DFT results

Formula; Symmetry; Theory; Remark; Result
Al₃Ge₂La; P6₃/mmc, no. 194; DFT-r2SCAN; -; "absolute value of the nuclear quadrupole coupling constant of germanium 31.8 MHz; highest ν_NQR(Ge) 5.30 MHz"
AuGaPd₂; P4/mmm, no. 123; DFT-r2SCAN; -; Fermi-level DOS including spin-orbit effects 0.30 per eV per atom
AgCaIn₃; I4mm, no. 107; DFT-r2SCAN; -; "real permittivity ε′ at 633 nm -5.0; ε″(633 nm) 26"
C₉H₁₆N₂O₃; P1̄, no. 2; r²SCAN+rVV10; -; "electron density-of-states effective mass 5.0 m_e; effective density of states in the conduction band at 300 K 2.8e+20 cm^-3; E_CB2 − E_CB1 0.14 eV; hole effective mass 8.7 m_e; hole DOS mass mdh 8.9 m_e; effective valence band density of states (300 K) 6.7e+20 cm^-3"
AgIn₂Sr₂; C2/m, no. 12; DFT-r2SCAN; metallic, and in good metals electrons carry most of the heat; "ratio of bulk to shear moduli (K/G) 2.13; longitudinal speed of sound 3.28 km/s; speed of sound (transverse waves) 1.76 km/s; Debye-averaged speed of sound 1.97 km/s; characteristic Debye temperature Θ 187 K; κL,min 0.38 W/m-K"
Sc5Mg2Hf; I4/mmm; DFT-r2SCAN; -; "mean net atomic charge of Sc from Bader analysis 0.90 e; mean net atomic charge of Mg from Bader analysis -0.62 e; mean net atomic charge of Hf from Bader analysis -3.25 e"
CuZn(SO4)2; C2/m; DFT-r2SCAN; -; "electron effective mass perpendicular to the bc plane 6.4 m_e; me*[010] 11 m_e"
Cs₂I₆LiNp; R3̄m, no. 166; r²SCAN+U; -; "average volume of cesium atoms by Bader partitioning 45.1 Å3; average volume of lithium atoms by Bader partitioning 4.2 Å3; average volume of neptunium atoms by Bader partitioning 23.0 Å3; average volume of iodine atoms by Bader partitioning 55.3 Å3"
Ga₂Se₂Te₂Zn; P1, no. 1; r²SCAN+rVV10; -; "VBM-referenced center of mass of the occupied Te 5s partial DOS -10.83 eV; 5p orbital population per Te atom (occupied states) 4.4; VBM-referenced center of mass of the occupied Te 5p partial DOS -2.29 eV; 4p orbital population per Se atom (occupied states) 4.6; VBM-referenced center of mass of the occupied Se 4p partial DOS -2.84 eV"
C13H14ClNO2S2; P21; DFT-HSE06; -; calculated bandgap 3.58 eV
B₂CeRh₃; P6/mmm, no. 191; DFT-r2SCAN; -; "log-log slope of magnetic moment versus volume 0.81; bulk modulus under hydrostatic loading 220 GPa"
HgKO₉P₃; P2₁2₁2₁, no. 19; DFT-HSE06; -; calculated bandgap 4.98 eV
Br₅ClCs₂Nb; I4mm, no. 107; r²SCAN+rVV10 shifted to the HSE06 gap; -; "calculated absorption onset energy minus bandgap 0.23 eV; E_onset (direct absorption, α = 10/μm) 3.00 eV; α_dir(589 nm) 0.094 per μm; limiting efficiency of a 0.5-micrometre-thick solar cell based on the direct absorption spectrum 5.0 %"
Au₂La₃Pd₇; R3̄m, no. 166; DFT-r2SCAN; -; N(EF) 0.49 per eV per atom
AgBaSe₂; P4/mmm, no. 123; r²SCAN+rVV10; -; ρλ product along the least favorable axis 664 ×10⁻¹⁶ Ω m²
I₄KSe₂; P1, no. 1; r²SCAN+rVV10; -; "mean net atomic charge of K from Bader analysis 0.83 e; mean net atomic charge of Se from Bader analysis -0.04 e; mean net atomic charge of I from Bader analysis -0.19 e"